Calculated properties

Task: estimate the HSE06+D3(BJ) result for trigonal TaW3S2Se4Te2 [P3m1, trigonal] (P3m1 atomic arrangement with 4% mixed pairs).
Answer: calculated band gap 0.00 eV

Task: estimate the DD-RSH-CAM result for cubic BiLi3O4 [I-43m, cubic].
Answer: calculated band gap 4.01 eV

Task: estimate the vdW-DF result for trigonal VCaAsO6 [P312, trigonal].
Answer: calculated band gap 1.64 eV

Q: What does HSE06+D3 give for C2N4O4Te3 [C2/c] (+3% uniaxial strain along [100])?
A: The calculated band gap is 1.28 eV.

Task: estimate the GGA-PBEsol result for cubic SnCoPtMn [F-43m, cubic].
Answer: calculated band gap 0.00 eV

Q: What does HSE06 give for LiCu3 [Pm-3m] (on the lattice of AuCu3)?
A: The calculated band gap is 0.00 eV.

Task: estimate the HSE06 result for orthorhombic GaHg2PtGd4 [Pmmm, orthorhombic] (-2.25% [010] uniaxial strain).
Answer: calculated band gap 0.00 eV

Q: What does SOGGA give for tetragonal CuMn4V5 [P4/mmm, tetragonal] (in the unit cell of Ti5Mn4Cu)?
A: The calculated band gap is 0.00 eV.

Task: estimate the GGA-PBEsol result for BaPd2In5 [Immm].
Answer: calculated band gap 0.00 eV

Task: estimate the HSE12s+SOC result for hexagonal TaZr5 [P-62m, hexagonal].
Answer: calculated band gap 0.00 eV

Task: estimate the r2SCAN+D3(BJ) result for monoclinic PtSn2HfTe8 [P2/m, monoclinic].
Answer: calculated band gap 0.00 eV

Q: What does HSE06 give for tetragonal magnesium dicarbide [P4_2/mnm, tetragonal] (+1.5% (110) biaxial strain)?
A: The calculated band gap is 3.88 eV.